Al6N2P3As (space group P3m1)
functional: AK13
hole mass (harmonic mean over directions): 0.427 m_e

TiVN2 (space group R-3m), -1.5% biaxial strain in the (0001) plane
functional: PET-OMat-S (machine-learned potential)
volume: 9.0 Å³/atom

MgCd6S7 (space group R3m)
functional: PET-OMAD-S (machine-learned potential)
shear modulus (Hill average): 16.34 GPa
Young's modulus (Hill average): 44.90 GPa
elastic constant C11: 82.77 GPa
elastic constant C12: 52.03 GPa
elastic constant C13: 43.21 GPa
elastic constant C33: 90.79 GPa

TiVO4 (space group I-4m2)
functional: LDA
remark: doubtful: it includes the strain energy of another functional's geometry
energy of formation: -3.10 eV/atom

CoNiGe2 (space group P21/m)
functional: PBEsol
volume: 12.5 Å³/atom

Gd2CuPtAl8Ge4 (space group C2/m)
functional: HSE06
calculated band gap: 0.00 eV

YRuPO (space group P4/nmm), ε_biax = -1% in the (001) plane
functional: r2SCAN
density of states within about 0.2 eV of the Fermi level: 0.271 states/eV per atom
energy relative to the unstrained cell: 2.758 meV/atom
mean in-plane stress, positive in tension: -2.757 GPa

MoCo (space group Pmma)
functional: WC
volume: 12.5 Å³/atom

CrPb2 (space group P6222)
functional: TASK
net moment: 1.56 μB/atom

Fe2Ga2O5 (space group P-3m1), AFM stacking of FM (11-20) layers
functional: vdW-DF-cx
density of states within about 0.4 eV of the Fermi level: 0.626 states/eV per atom
largest spin moment on one atom: 3.552 μB

NaCdCl3 (space group R-3)
functional: DD-PBE0
calculated smallest direct gap: 6.687 eV

Hf3SSe3Te2 (space group P3m1)
functional: rev-vdW-DF2
volume: 26.0 Å³/atom